Hf3C2N (No. 164), (01-13) facet | DFT (r2SCAN) | surface energy γ: 2.19 J m⁻²
Os4Al4Ge3 (P-4c2), (001) surface | DFT (r2SCAN) | surface energy γ: 2.19 J m⁻²
TiRu2O6 (No. 18), (010) facet | DFT (r2SCAN) | surface energy γ: 1.28 J m⁻²
Cs4BiSb3 (No. 4), (001) facet | DFT (r2SCAN) (remark: may be polar) | surface energy γ: 0.24 J m⁻²
Zr3Al3N (Fd-3m), (100) surface | DFT (r2SCAN) | surface energy γ: 1.97 J m⁻²
Ni2CrWO8 (No. 38), (101) facet | DFT (r2SCAN) | surface energy γ: 0.59 J m⁻²
Ti2W3Re2Os (No. 166), (02-21) facet | DFT (r2SCAN) | surface energy γ: 3.62 J m⁻²
HgCdTe2 (No. 65), (110) facet | r²SCAN+rVV10 | surface energy γ: 0.15 J m⁻²
SbI4 (No. 215), (311) facet | r²SCAN+rVV10 | surface energy γ: 0.10 J m⁻²
Y6Sc7Te8Se6 (No. 148), (2-1-13) facet | DFT (r2SCAN) | surface energy γ: 0.49 J m⁻²
Zn3Sn2P4Te (No. 22), (053) facet | r²SCAN+rVV10 | surface energy γ: 0.87 J m⁻²
TaGeSi (No. 107), (103) facet | DFT (r2SCAN) | surface energy γ: 1.81 J m⁻²
VB (No. 141), (001) facet | DFT (r2SCAN) | surface energy γ: 4.10 J m⁻²
Hf2IrAl3 (No. 40), (320) facet | DFT (r2SCAN) | surface energy γ: 2.12 J m⁻²
BaThO3 (No. 62), (001) facet | DFT (r2SCAN) | surface energy γ: 0.85 J m⁻²
Sn3TeSe2 (No. 62), (001) facet | r²SCAN+rVV10 | surface energy γ: 0.33 J m⁻²
(SF3)(BF4) (I-42m), (100) surface | r²SCAN+rVV10 | surface energy γ: 0.06 J m⁻²
LiLa3Y3Al3Se14 (No. 143), (2-1-11) facet | r²SCAN+rVV10 | surface energy γ: 0.73 J m⁻²
BC2P (No. 33), (120) facet | DFT (r2SCAN) | surface energy γ: 2.22 J m⁻²
CH2BN (No. 25), (031) facet | r²SCAN+rVV10 (remark: may be polar) | surface energy γ: 1.67 J m⁻²
beta-NaFeO2-type ZnGeN2, (110) facet | DFT (r2SCAN) | surface energy γ: 1.80 J m⁻²
HfCu4Si2 (No. 136), (201) facet | DFT (r2SCAN) | surface energy γ: 1.83 J m⁻²
Nb5TcNi2B6 (No. 8), (100) facet, without spin polarization | DFT (r2SCAN) | surface energy γ: 3.21 J m⁻²
Zn2SnSiAs4 (No. 121), (001) facet | r²SCAN+rVV10 (remark: may be polar) | surface energy γ: 1.40 J m⁻²